GaInO4Zn [P2/m, No. 10], N_i, Ga and Zn ordered in rows, charge +2, spin 1/2, about Cs symmetry, nucleus: In with 6 O at 2.10 to 2.39 Å, 3.07 Å from the atom with the most spin, mean of 2 alike / hybrid DFT (HSE06) (remark: the sign means little, as η is near 1) / CQ(¹¹⁵In) 196 MHz / EFG asymmetry parameter η 0.91
c-In2O3, Ga_In, charge +1, spin 1/2, on the In site with 6 O at a mean 2.18 Å, about C1 symmetry, nucleus: In with 5 O at 2.09 to 2.19 Å, 2.54 Å from the atom with the most spin / DD-PBE0 on HSE06 geometries / CQ(¹¹⁵In) -152 MHz / local spin population from Voronoi analysis -0.006 electrons